Calculated properties

Q: What does TASK give for tetragonal Cd₂InLiSe₄ (I-42m) (+3% (001) biaxial strain)?
A: The calculated band gap is 2.42 eV.

Q: What does DFT (r2SCAN) give for tetragonal Ga₅RhU (P4/mmm) (+2.4% strain applied along the [100] axis) (remark: without LO-TO splitting)?
A: The highest zone-center phonon frequency is 255 cm-1.

Task: estimate the vdW-DF2 result for orthorhombic ordered Ta₀.₅Nb₀.₅As (Imm2) (+2.4% (001) biaxial strain) (remark: without LO-TO splitting).
Answer: highest zone-center phonon frequency 227 cm-1

Q: What does rev-vdW-DF2 give for triclinic As₄O₇Se (P-1)?
A: The volume is 17.0 Å³/atom.

Q: What does rVV10 give for monoclinic ordered BiSbSe₁.₅Te₁.₅ (P2/m) (remark: without LO-TO splitting)?
A: The highest zone-center phonon frequency is 163 cm-1.

Task: estimate the PET-OMat-S (machine-learned potential) result for tetragonal Ga₃Lu (I4/mmm) (remark: without LO-TO splitting).
Answer: highest zone-center phonon frequency 184 cm-1

Q: What does DFT (r2SCAN) give for La2Pd3PtAgGa3 (Cm) (remark: doubtful: it relaxed to a cell whose proportions differ from the given one's by over 8%)?
A: The density of states within about 0.4 eV of the Fermi level is 0.561 states/eV per atom.

Q: What does vdW-DF-cx give for trigonal Mg₃Pd₄Sn₂ (P-3m1)?
A: The density of states within about 0.2 eV of the Fermi level is 0.293 states/eV per atom.

Task: estimate the PET-OMAD-S+D3(BJ) (machine-learned potential) result for triclinic BiS₄Sb (P-1).
Answer: volume 21.4 Å³/atom

Q: What does mBJ give for tetragonal Hf₂NbO₈Y (I-4m2)?
A: The calculated smallest direct gap is 3.664 eV.

Q: What does TASK give for GeBi2Te4 (R-3m) (-2.4% uniaxial strain along [11-20])?
A: The mean electron effective mass is 0.20 m_e.

Task: estimate the DFT (r2SCAN) result for monoclinic NbTa₂V₄W₂ (C2/m).
Answer: formation energy 0.00 eV/atom

Q: What does PET-MAD-S 1.6 (machine-learned potential) give for orthorhombic Ir₅W (Amm2) (-2.4% (100) biaxial strain)?
A: The volume is 14.0 Å³/atom.

Task: estimate the TASK result for orthorhombic CdPb₃Se₄ (Amm2) (pressurized to 3 GPa).
Answer: calculated band gap 1.16 eV

Task: estimate the DFT (PBEsol) result for CoNi2Pd (P4/mmm).
Answer: density 10.19 g/cm³, mean distance to the nearest neighbour 2.461 Å, lattice constant a 2.563 Å, lattice constant c 7.014 Å and mean distance from the Ni site to its 12 nearest neighbours 2.537 Å

Task: estimate the DFT (r2SCAN) result for monoclinic As₄ReRh₃ (Pm) (+2% (001) biaxial strain).
Answer: volume 16.0 Å³/atom

Q: What does hybrid DFT (HSE06) give for orthorhombic ordered Cd₀.₅Zn₀.₅PbO₂ (Imm2) (remark: doubtful: it relaxed to a cell whose proportions differ from the given one's by over 8%)?
A: The calculated smallest direct gap is 2.822 eV and the hole mass (harmonic mean over directions) is 1.229 m_e.

Q: What does DFT (r2SCAN) give for ZrSi5CGe5 (P3m1)?
A: The volume is 19.9 Å³/atom.

Task: estimate the DFT (PBEsol) result for Fe4Ni2GaSn (P-4m2).
Answer: density of states within about 0.2 eV of the Fermi level 0.697 states/eV per atom, spin polarisation near the Fermi level -33.51 % and largest spin moment on one atom 2.653 μB

Q: What does OFR2 give for monoclinic C₅STi₆ (C2/m) (pressurized to 6 GPa)?
A: The calculated band gap is 0.00 eV.

Task: estimate the OFR2 result for Ba6W3O14 (P3).
Answer: calculated band gap 0.00 eV

Q: What does HSEsol give for cubic GeHfO₃ (Pm-3m)?
A: The calculated smallest direct gap is 2.840 eV and the median energy of the optical transitions is 5.678 eV.

Task: estimate the DFT-LDA result for trigonal Ge₂LaPt₂Zr (P-3m1).
Answer: calculated band gap 0.00 eV

Q: What does DFT (r2SCAN) give for Zr2PdAu3 (P4mm)?
A: The formation energy is -0.74 eV/atom.